tetragonal lanthanum germanide (La3Ge) [I4/mmm] (in the unit cell of La3Sn) was studied in PBEsol, where its average nearest-neighbor distance equals 3.450 Å and its ⟨d⟩ from the Ge site to its 12 NNs equals 3.496 Å.
cubic ordered Zr0.5Ti0.5W2 [F-43m] was studied in r2SCAN, where its volume per atom equals 18 Å³/atom.
cubic cesium rubidium iridium oxide (Cs2RbIrO6) [Fm-3m] was studied in HSE06, where its volume per atom equals 20 Å³/atom.
rhombohedral ordered In0.5Ga0.5Sb [R3m] was studied in PET-OMat-S (machine-learned potential), where its volume per atom equals 33 Å³/atom.